Calculated properties

- Ru(C<sub>2</sub>H<sub>5</sub>)* + H* → Ru* + C<sub>2</sub>H<sub>6</sub>* on Ru(10-11): rev-vdW-DF2 (remark: this method missed its lab check; the saddle is only one stage's, and another may be higher; DFT didn't follow the whole path) activation energy E<sub>a</sub> (reference: reactants adsorbed separately) 1.00 eV
- BH<sub>3</sub>* + F* → BH<sub>2</sub>* + HF* on Mo(110) (7.1 F/nm² precoverage), periodic surface cell of 1.12 square nanometres: r2SCAN+rVV10//rev-vdW-DF2 (remark: the same calculation in rev-vdW-DF2 missed its lab check on clean surfaces' barriers; the layer rearranges into a higher form than its reference, and a lower one may exist) activation energy E<sub>a</sub> (reference: reactants adsorbed separately) 1.62 eV, transition-state destabilization relative to the clean surface, both energies referenced to the gas (positive = less stable) 0.34 eV